Simulation summary

Crystal  Method  Result
Si–O–Si(CH2) dimer capped with H3CO (left) and OH (right) at +1.5% applied strain  Quantum ESPRESSO (PBE, equivalent core)  O 1s shift 0.20 eV; Si 2p shift of the left atom 1.79 eV; Si 2p shift of the right atom 1.73 eV
H3CO–Si–CH2–Si–OCH3 dimers at −1% strain  VASP (PBE, half hole)  O 1s shift -0.20 eV; Si 2p shift of the right atom 0.98 eV
H–Si–NH–Si(CH2)(O)–F dimer under a strain of −1%  Quantum ESPRESSO (PBE, equivalent core)  O 1s shift -0.62 eV
Si–S–Si(O) dimer capped with HS (left) and OCH3 (right) at +1% applied strain  Quantum ESPRESSO (PBE, equivalent core)  O 1s shift 0.00 eV; Si 2p shift of the left atom 1.00 eV
H–Si–Si(O)–OH dimers at −1.7% strain  r2SCAN ΔSCF with a full core hole  O 1s shift 0.00 eV; Si 2p shift of the right atom 1.26 eV
Cl–Si–(μ-O)–Si(NH)–F dimer configuration with −1% applied strain  VASP (PBE, half hole)  O 1s shift -0.75 eV; Si 2p shift of the left atom 1.77 eV
F–Si–O–Si(NH)–F surface dimer (strain ε = −1%)  VASP (PBE, half hole)  O 1s shift -0.65 eV; Si 2p shift of the left atom 1.99 eV
Cl–Si–(μ-O)–Si(O)–H dimer configuration with −1.5% applied strain  Quantum ESPRESSO (PBE, equivalent core)  O 1s shift -0.36 eV; Si 2p shift of the left atom 1.81 eV
+1.5%-strained surface of H3C–Si–O–Si–H dimers  VASP (PBE, half hole)  O 1s shift -1.15 eV
H3CO-Si-Si(NH)-F dimer structure  Quantum ESPRESSO (PBE, equivalent core)  O 1s shift -0.20 eV; Si 2p shift of the right atom 1.26 eV
HO–Si–Si(O)–SH dimers at −1.7% strain  VASP (PBE, initial state)  O 1s shift -0.10 eV; Si 2p shift of the right atom 0.65 eV
+1.5%-strained H3CO–Si(NH)–O–Si–CN dimer surface  Quantum ESPRESSO (PBE, equivalent core)  O 1s shift -0.04 eV; Si 2p shift of the left atom 1.72 eV; Si 2p shift of the right atom 1.60 eV